Simulation summary

Compound & Method & Result \\
\hline
interface of InAs0.3125P0.6875 with In0.6875Ga0.3125As, coherently strained to (001)-oriented InP & HSE06+SOC & CBO (In0.6875Ga0.3125As − InAs0.3125P0.6875) -0.261 eV; VBO (InAs0.3125P0.6875 − In0.6875Ga0.3125As) -0.282 eV; calculated band gap Eg of InAs0.3125P0.6875 1.020 eV; calculated band gap Eg of In0.6875Ga0.3125As 0.477 eV \\
ZrNi3/gallium nitride (000-1) Schottky contact & DFT-r2SCAN & interfacial energy 1.66 J/m² \\